DFT results

Crystal	System	Method	Remark	d(Ta–O) of the new bond in the product [Å]
a-SiO2 (4.1 OH/nm²)	reaction O-H* + O-Ta(NtBu)(NMe2)2* → (O)2Ta(NtBu)(NMe2)* + HNMe2 (later ligand exchange; following O-H* + Ta(NtBu)(NMe2)3 → O-Ta(NtBu)(NMe2)2* + HNMe2; the grafted Ta is bonded to one O of the surface), computational cell spanning 1.45 nm^2	r2SCAN+rVV10	may be largely strain; one patch of a glass that a learned potential made	1.98